formula  space group  method  E_form [eV/atom]
trigonal NpLaSrO6  P-31c  r²SCAN  -3.11
tetragonal Ga4Pd3ScLa2  P-4m2  r²SCAN  -0.80
Zn2FeTeO6  P1  r²SCAN+U  -1.50
monoclinic ordered Ag3In1.5Al0.5  P2_1/m  r²SCAN  0.00
monoclinic ZnIr2La4  Cm  r²SCAN  -0.60
tetragonal Ir5MoNb4  P4/mmm  r²SCAN  -0.53
TaVWMo3  P21/m  r²SCAN  -0.09
tetragonal Pt9Mn2Ta  P4/mmm  r²SCAN  -0.62
Co6RhPt  P-6m2  r²SCAN  -0.05
hexagonal ZnZr4C2Sb  P-6m2  r²SCAN  -0.74
Cs3Sb2Br9  P-3m1  r²SCAN+rVV10  -1.35
Cu2Mg2(PO4)2(OH)2·5H2O  C2/c  r²SCAN+rVV10  -1.63
rhombohedral Ru3Ti2Sb2  R3m  r²SCAN  -0.65
monoclinic RbPHS3  C2/m  r²SCAN  -0.69
monoclinic PaPr2Cs2S6  C2/m  r²SCAN+rVV10  -2.06
monoclinic MnH2Se2O8  P2_1/c  r²SCAN+U  -1.06
rhombohedral RbH3  R3m  r²SCAN  -0.08
tetragonal Tc2AcNaO8  I-4  r²SCAN  -2.14
monoclinic Ba4As2O  P2_1/m  r²SCAN+rVV10  -1.74
trigonal ZnAg2Mg6  P-3m1  r²SCAN  -0.10
rhombohedral GaZn2AgSc4  R-3m  r²SCAN  -0.44
triclinic C11H10N2O6  P-1  r²SCAN+rVV10  -0.29
tetragonal Zn2MgSr2  P4/mbm  r²SCAN  -0.14
rhombohedral CS14  R-3m  r²SCAN+rVV10  0.07
triclinic C30H24N10O2  P-1  r²SCAN+rVV10  -0.04
K3CeCr2O8  Cm  r²SCAN+U  -2.36
Nb12In3Si  Pmmm  r²SCAN  -0.13
cubic IrNi4W  F-43m  r²SCAN  -0.08
orthorhombic ordered Ga0.5Al0.5Te  Pnma  r²SCAN+rVV10  -0.34
monoclinic In3PtSr3  C2/m  r²SCAN  -0.67
ScCoPtSn  F-43m  r²SCAN  -0.70
cubic AuRuSc2  Fm-3m  r²SCAN  -0.71